r2SCAN+rVV10 predicts that the removal of one surface atom as CuF(g) on F-covered Cu(110) at a coverage of 8.4 F atoms/nm², starting from the clean surface (simulation cell with a 0.72 nm² cross-section parallel to the surface) (remark: not checked against measurements; an upper bound) has an energy of removal at the most favourable site found, using surface ligands where any are needed of 4.04 eV.
RPBE//r2SCAN+rVV10 predicts that the removal of one surface atom as PtO2(g) on O-covered Pt(111) at a coverage of 15.0 O atoms/nm², starting from the clean surface (simulation cell with a 0.80 nm² cross-section parallel to the surface) (remark: not checked against measurements; a rebuilt layer, which a real surface needn't reach; an upper bound) has an energy of removal at the most favourable site found, using surface ligands where any are needed of 1.98 eV.
RPBE//r2SCAN+rVV10 gives the removal of one surface atom as H2O(g) on hydroxylated β-Ga<sub>2</sub>O<sub>3</sub>(010) (5.8 terminal and 5.8 bridging OH/nm²) after adsorption of 5.8 HCl/nm² (simulation cell with a 1.37 nm² cross-section parallel to the surface) (remark: not checked against measurements; a rebuilt layer, which a real surface needn't reach; an upper bound) an energy of removal at the most favourable site found, using surface ligands where any are needed of 0.04 eV.
RPBE//r2SCAN+rVV10 predicts that the removal of one surface atom as AlBr2(g) on initially bare Al(111), after adsorbing 4.8 Br per nm² (0.83 nm² cell) (remark: not checked against measurements; a rebuilt layer, which a real surface needn't reach; an upper bound) has an energy of removal at the most favourable site found, using surface ligands where any are needed of 1.65 eV.
r2SCAN+rVV10 gives the removal of one surface atom as GeBr4(g) on initially bare Ge(100), with buckled dimers (p(2×2)), after adsorbing 4.7 Br per nm² (1.28 nm² cell) (remark: not checked against measurements; an upper bound) an energy of removal at the most favourable site found, using surface ligands where any are needed of 4.84 eV.
rev-vdW-DF2//r2SCAN+rVV10 gives the removal of one surface atom as SiCl2(g) on Si0.5Ge0.5(100)-(2×1), with one Cl on each dimer atom, after adsorbing 13.1 O per nm² (1.23 nm² cell) (remark: not checked against measurements; a rebuilt layer, which a real surface needn't reach; an upper bound; one random arrangement of the alloy) an energy of removal at the most favourable site found, using surface ligands where any are needed of 3.96 eV.
HSE06//r2SCAN+rVV10 gives the removal of one surface atom as CF3(g) on originally adsorbate-free diamond(100) with rows of non-buckled dimers in 2×1 order, with 19.8 F nm⁻² added by adsorption (simulation cell with a 1.01 nm² cross-section parallel to the surface) (remark: not checked against measurements; a rebuilt layer, which a real surface needn't reach; an upper bound; r2SCAN+rVV10's magnetism here may be an artefact; this coverage is unstable against its neighbours, or a lower structure was missed) an energy of removal at the most favourable site found, using surface ligands where any are needed of 0.45 eV.
RPBE//r2SCAN+rVV10 predicts that the removal of one surface atom as H2O(g) on anatase TiO<sub>2</sub>(001) bearing 4.7 terminal OH groups per nm², after uptake of 4.7 HF per nm² (simulation cell with a 1.28 nm² cross-section parallel to the surface) (remark: not checked against measurements; a rebuilt layer, which a real surface needn't reach; an upper bound) has an energy of removal at the most favourable site found, using surface ligands where any are needed of 0.48 eV.